First-principles data

## an N dangling bond (backed by three Ga) with S in place of the N near the interface of SiO2 on the polar faces of GaN, 1.1 Å into the GaN from interface 2, the N face, (000-1), of GaN against SiO2
HISS results
remark: one site in one model; not checked against measurements
passivation reaction energy (negative if exothermic) exchanging atoms with orthorhombic S8 and N2 molecules (Fermi level at mid-gap of GaN): -0.97 eV